Calculated properties

Calculations on neutral Al_As in trigonal Al2 As1 Ga2 N3 (P3m1) (32 atoms/cell) with DFT-PBE yield a density of states N(E) averaged over approximately E_F ± 0.4 eV of 0.157 states/eV per atom.
Calculations on trigonal Al5 Ga1 N6 (P31m) with DFT-PBEsol yield a S-wave velocity of the polycrystalline material of 5.575 km s⁻¹ and a θ_D from elastic constants of 838.7 K.
In experiments on ZnSnSb2 (I-42d), a = 6.273, c = 12.546 Å (chalcopyrite, 298 K) and the density is 5.752 g/cm³ (chalcopyrite, X-ray). With DFT-r2SCAN, we obtain for chalcopyrite zinc tin antimonide a lattice parameter a of 6.313 Å, a c lattice constant of 12.67 Å, a density of 5.624 g/cm3, an average nearest-neighbor distance of 2.693 Å and a shortest interatomic contact of 2.645 Å.
Calculations on a (100) film of TiCu (about 8 Å thick) with WC yield a calculated electronic band gap of 0.00 eV.
Calculations on neutral V_Ni in rhombohedral Cd1 Ni1 O2 (R-3m) (32 atoms/cell) with DFT-PBEsol yield a mean outward displacement of first-shell atoms from the defect site of 0.152 Å and a maximum change in position of a host atom of 0.180 Å.
With DFT-PBEsol, we obtain for a film with its surfaces parallel to the (110) planes of Ag2 La1 Mg1 (roughly 10 angstroms thick, using the ordered phase's crystallographic axes, outermost lanthanum atoms replaced by yttrium) a density of states N(E) averaged over approximately E_F ± 0.2 eV of 0.760 states/eV per atom.
With DFT-PBEsol, we obtain for a film with its surfaces parallel to the (0001) planes of Hg3 Li1 (thickness t ≈ 7 Å) (remark: doubtful) a density of states N(E) averaged over approximately E_F ± 0.2 eV of 0.438 states/eV per atom.
Calculations on the (100) surface of Mg3H2Cl4 (I4/mmm) (14.6 Å film) with r2SCAN+D4 (remark: doubtful: it includes the strain energy of another functional's geometry) yield a γ_surf of 0.25 J/m².